Computed values

According to r²SCAN+rVV10, ScSb₃Te₆ (P2₁/m, monoclinic) has a ΔH_f of -0.45 eV atom⁻¹.
At the r²SCAN+rVV10 level, MgZr2SnO6 (Pmc21) shows a ΔH_f of -2.98 eV atom⁻¹.
According to HSE06, Ni₂SiO₅ (C2/m, monoclinic) has a ΔH_f of -1.66 eV atom⁻¹.
According to r2SCAN, Sr₂Mn₂P₂NH (Cmcm, orthorhombic) has a ΔH_f of -0.86 eV atom⁻¹.
At the r2SCAN level, CaMnZnP₂ (P3m1, trigonal) shows a ΔH_f of -0.91 eV atom⁻¹.
According to r2SCAN, BeB₉O₁₃(OH)₃ (P1, triclinic) has a ΔH_f of -2.31 eV atom⁻¹.
According to r2SCAN, Ba₂CaRuSb₃ (P1, triclinic) has a ΔH_f of -0.94 eV atom⁻¹.
At the r²SCAN+U level, Cu2TcO3 (C2/m) shows a ΔH_f of -1.08 eV atom⁻¹.
According to r2SCAN, Zr₂TiN₄ (P4₁22, tetragonal) has a ΔH_f of -1.68 eV atom⁻¹.
At the r²SCAN+rVV10 level, HfZrSnO6 (P21/c) shows a ΔH_f of -3.17 eV atom⁻¹.
According to r²SCAN+U, grattarolaite (Fe3O3(PO4)) (R3m) has a ΔH_f of -1.97 eV atom⁻¹.
According to r2SCAN, PaOs₃B (Pm3̄m, cubic) has a ΔH_f of -0.41 eV atom⁻¹.
According to r2SCAN, Y2Fe14Co3 (R-3m) has a ΔH_f of -0.06 eV atom⁻¹.
At the r2SCAN level, CaCuGe3 (Cmmm) shows a ΔH_f of -0.31 eV atom⁻¹.
According to r2SCAN, YScZrO₅ (P1̄, triclinic) has a ΔH_f of -3.78 eV atom⁻¹.
According to r2SCAN, ordered In₀.₅Ga₁.₅O₃ (Cm, monoclinic) has a ΔH_f of -2.00 eV atom⁻¹.
According to r2SCAN, Mn₅Al₂Si₃ (I4/mmm, tetragonal) has a ΔH_f of -0.27 eV atom⁻¹.
According to r2SCAN, Th₄Mn₂Ni₈Be₃Si₃As₄N₄ (I4/mmm, tetragonal) has a ΔH_f of -0.99 eV atom⁻¹.
According to r²SCAN+rVV10, YRuGaSb₃ (R3m, rhombohedral) has a ΔH_f of -0.33 eV atom⁻¹.
At the r²SCAN+rVV10 level, AgSbTe₃ (P6₃/mmc, hexagonal) shows a ΔH_f of 0.12 eV atom⁻¹.
According to r2SCAN, GeTcO₄ (C2/m, monoclinic) has a ΔH_f of -1.72 eV atom⁻¹.
According to r²SCAN+U, RuV₂O₅ (P2/c, monoclinic) has a ΔH_f of -2.03 eV atom⁻¹.
At the r2SCAN level, Au₂RuO₅ (Pnnm, orthorhombic) shows a ΔH_f of -0.43 eV atom⁻¹.
At the r2SCAN level, BaSrGa₂Se₅ (Pbca, orthorhombic) shows a ΔH_f of -1.50 eV atom⁻¹.
At the r2SCAN level, B2 VRu (Pm3̄m, cubic) shows a ΔH_f of -0.31 eV atom⁻¹.
According to r2SCAN, Cu₃ScO₃ (P2/c, monoclinic) has a ΔH_f of -1.62 eV atom⁻¹.
At the r2SCAN level, Ti₅FeSb₆ (P3̄m1, trigonal) shows a ΔH_f of -0.46 eV atom⁻¹.
According to r²SCAN+rVV10, BiAuHfTe₄ (Cm, monoclinic) has a ΔH_f of -0.46 eV atom⁻¹.
At the r²SCAN+rVV10 level, FeSnSe₃ (P2₁/m, monoclinic) shows a ΔH_f of -0.37 eV atom⁻¹.
According to PBEsol, Mg₄Ti₃VN₈ (R3̄m, rhombohedral) has a ΔH_f of -1.35 eV atom⁻¹.
At the r²SCAN+rVV10 level, ScWAs3 (Pmn21) shows a ΔH_f of -0.57 eV atom⁻¹.
At the r2SCAN level, PtTi₂O₆ (P4₂/mnm, tetragonal) shows a ΔH_f of -2.40 eV atom⁻¹.